The (11-20) surface of Ga2Al3PAs4 (space group R3m) (8.0 Å film) was studied in HSE06, where its electron affinity equals 4.0 eV.
Within r2SCAN, the (110) surface plane of CaInBr$_{3}$ (space group Cmcm, No. 63) (slab thickness = 8.0 Å) is found to have an electron affinity of 2.7 eV.
The (010) surface plane of AuGaS$_{2}$ (space group Cc, No. 9) (slab thickness = 8.4 Å) was studied in PBEsol, where its electron affinity equals 4.2 eV.
Within r²SCAN+rVV10, the (100) surface plane of Rb$_{2}$MgHF$_{3}$ (space group Immm, No. 71) (slab thickness = 10.1 Å) is found to have an electron affinity of 0.4 eV.
Within LDA, the (110) surface plane of Cu$_{2}$HgGeSe$_{2}$Te$_{2}$ (space group Fmm2, No. 42) (slab thickness = 6.0 Å) is found to have an electron affinity of 4.5 eV.
The (110) surface plane of ThIrBi (space group F$\bar{4}$3m, No. 216) (slab thickness = 4.8 Å) was studied in HSE06, where its electron affinity equals 2.9 eV.
The (10$\bar{1}$0) surface plane of lithium hexafluoroantimonate (space group R$\bar{3}$, No. 148) (slab thickness = 4.5 Å) was studied in PBEsol+D3(BJ), where its electron affinity equals 6.4 eV.
The (11-20) surface of HgZnO2 (space group R-3m) (6.4 Å film) was studied in PBEsol, where its electron affinity equals 4.4 eV.
Within r²SCAN+rVV10, a 2D sheet of MnPdO$_{4}$ (space group C2/m, No. 12) (1L) (remark: not the ground state) is found to have an electron affinity of 6.6 eV.
Within r2SCAN, a neutral Si vacancy defect (v$_{\mathrm{Si}}$) (site 3 of 3) in a sheet of silicon arsenide (36-site supercell) is found to have an electron affinity of 4.7 eV.
A 2D sheet of Ga$_{8}$Te$_{3}$Se$_{5}$ (space group Cm, No. 8) (2L) was studied in PBEsol+D3 (remark: doubtful), where its electron affinity equals 4.4 eV.
The (110) surface plane of Al$_{2}$GeTe (space group I$\bar{4}$2d, No. 122) (slab thickness = 19.0 Å) was studied in HSE06, where its electron affinity equals 4.1 eV.
Within r2SCAN, the (100) surface plane of melilite-type Ba$_{2}$CuGe$_{2}$O$_{7}$ (slab thickness = 8.5 Å) is found to have an electron affinity of 3.2 eV.
Within HSE06, a 2D sheet of GeBi$_{2}$Se$_{4}$ (space group R3m, No. 160) (1L) (remark: doubtful) is found to have an electron affinity of 4.7 eV.
A (100) film of CaMgSb2 (about 9 Å thick ({100} on the underlying tetragonal axes), with Zn for the outermost Mg) was studied in LDA, where its electron affinity equals 4.2 eV.
Within HSE12, the (10-10) surface of Pb2Sn4S3Se3 (space group P-3m1) (7.2 Å film) is found to have an electron affinity of 4.2 eV.